Calculated properties

SrPd6Sb4 (P-6m2) by r2SCAN -> distance between the nearest palladium and antimony atoms 2.64 angstrom, distance between the nearest strontium and antimony atoms 3.31 angstrom
orthorhombic YZrAu$_6$ (Pmm2, orthorhombic) by r2SCAN -> nearest-neighbour spacing d(Au–Au) 2.87 angstrom, distance between the nearest zirconium and gold atoms 2.90 angstrom, distance between the nearest yttrium and gold atoms 2.97 angstrom
orthorhombic Zn$_2$Ga (Cmcm, orthorhombic) by r2SCAN -> nearest-neighbour spacing d(Zn–Zn) 2.57 angstrom, distance between the nearest zinc and gallium atoms 2.65 angstrom
cubic TiFeRuAl (F-43m, cubic) by r2SCAN -> distance between the nearest iron and aluminum atoms 2.59 angstrom, distance between the nearest titanium and iron atoms 2.59 angstrom, distance between the nearest titanium and ruthenium atoms 2.59 angstrom
orthorhombic NaCaF$_3$ (Pnma, orthorhombic) by r2SCAN -> distance between the nearest calcium and fluorine atoms 2.23 angstrom, distance between the nearest sodium and fluorine atoms 2.26 angstrom
monoclinic RbTlSiSe$_3$ (C2/m, monoclinic) by r²SCAN+rVV10 -> distance between the nearest silicon and selenium atoms 2.23 angstrom, distance between the nearest thallium and selenium atoms 3.04 angstrom, distance between the nearest rubidium and selenium atoms 3.42 angstrom
K₂ThF₇ (C2/c, no. 15) by r2SCAN -> nearest-neighbour spacing d(F–F) 1.97 angstrom, distance between the nearest thorium and fluorine atoms 2.24 angstrom, distance between the nearest potassium and fluorine atoms 2.65 angstrom
tetragonal NaCa$_2$PuF$_8$ (I4/mmm, tetragonal) by r²SCAN+U -> distance between the nearest calcium and fluorine atoms 2.37 angstrom, distance between the nearest plutonium and fluorine atoms 2.38 angstrom, distance between the nearest sodium and fluorine atoms 2.43 angstrom
rhombohedral Li$_6$AuSn (R-3m, rhombohedral) by r2SCAN -> distance between the nearest lithium and gold atoms 2.66 angstrom, nearest-neighbour spacing d(Li–Li) 2.66 angstrom, distance between the nearest lithium and tin atoms 2.83 angstrom
monoclinic NaCaBiO$_3$ (C2/c, monoclinic) by r2SCAN -> distance between the nearest calcium and oxygen atoms 2.36 angstrom, distance between the nearest bismuth and oxygen atoms 2.38 angstrom, distance between the nearest sodium and oxygen atoms 2.44 angstrom
Cs2BrF (P4/nmm) by r²SCAN+rVV10 -> distance between the nearest cesium and fluorine atoms 2.69 angstrom, distance between the nearest cesium and bromine atoms 3.68 angstrom
orthorhombic K$_4$AmP$_2$S$_8$ (Ibam, orthorhombic) by r²SCAN+rVV10 -> distance between the nearest phosphorus and sulfur atoms 2.03 angstrom, distance between the nearest americium and sulfur atoms 3.04 angstrom, distance between the nearest potassium and sulfur atoms 3.07 angstrom
hexagonal YbFeOSe (P6$_3$mc, hexagonal) by r2SCAN -> distance between the nearest iron and oxygen atoms 1.88 angstrom, distance between the nearest ytterbium and oxygen atoms 2.30 angstrom, distance between the nearest iron and selenium atoms 2.44 angstrom
tetragonal Sc$_2$MgAg (P4/mmm, tetragonal) by r2SCAN -> distance between the nearest scandium and silver atoms 2.97 angstrom, distance between the nearest scandium and magnesium atoms 3.09 angstrom
trigonal Cs$_3$Cd$_2$PuBr$_9$ (P-3m1, trigonal) by r²SCAN+U -> distance between the nearest cadmium and bromine atoms 2.77 angstrom, distance between the nearest plutonium and bromine atoms 2.92 angstrom, distance between the nearest cesium and bromine atoms 3.94 angstrom
Cs3CrSe4 (Aem2) by r²SCAN+rVV10 -> distance between the nearest chromium and selenium atoms 2.25 angstrom, distance between the nearest cesium and selenium atoms 3.45 angstrom
orthorhombic Sr$_3$WN$_3$ (Cmcm, orthorhombic) by r2SCAN -> distance between the nearest tungsten and nitrogen atoms 1.88 angstrom, distance between the nearest strontium and nitrogen atoms 2.62 angstrom
Sc3Ir7P4 (C2/m) by r2SCAN -> distance between the nearest iridium and phosphorus atoms 2.24 angstrom, distance between the nearest scandium and phosphorus atoms 2.76 angstrom
triclinic C$_6$H$_{20}$CoN$_2$O$_{12}$ (P-1, triclinic) by r²SCAN+U+rVV10 -> distance between the nearest hydrogen and oxygen atoms 0.97 angstrom, distance between the nearest nitrogen and hydrogen atoms 1.03 angstrom, distance between the nearest hydrogen and carbon atoms 1.09 angstrom, distance between the nearest carbon and oxygen atoms 1.25 angstrom, distance between the nearest cobalt and oxygen atoms 2.05 angstrom
Nb6Mo5Al (Immm) by r2SCAN -> distance between the nearest niobium and molybdenum atoms 2.75 angstrom, distance between the nearest niobium and aluminum atoms 2.82 angstrom
cubic Fr$_2$LiAmBr$_6$ (Fm-3m, cubic) by r²SCAN+rVV10 -> distance between the nearest lithium and bromine atoms 2.72 angstrom, distance between the nearest americium and bromine atoms 2.84 angstrom, distance between the nearest francium and bromine atoms 3.93 angstrom
C15H12N2O6 (P-1) by r²SCAN+rVV10 -> distance between the nearest carbon and hydrogen atoms 1.08 angstrom, distance between the nearest carbon and oxygen atoms 1.21 angstrom, distance between the nearest oxygen and nitrogen atoms 1.23 angstrom, nearest-neighbour spacing d(C–C) 1.38 angstrom, distance between the nearest carbon and nitrogen atoms 1.40 angstrom
tetragonal La$_3$YGa$_4$ (P4/mmm, tetragonal) by r2SCAN -> distance between the nearest yttrium and gallium atoms 3.08 angstrom, distance between the nearest lanthanum and gallium atoms 3.25 angstrom
tetragonal TcAlSi (P4/nmm, tetragonal) by r2SCAN -> distance between the nearest technetium and silicon atoms 2.52 angstrom, distance between the nearest aluminum and silicon atoms 2.62 angstrom